(010)-oriented CaTi₂N₃ surface in Immm, #71, 10.3-Å-thick slab; PBEsol; surface formation energy: 1.3 J m⁻²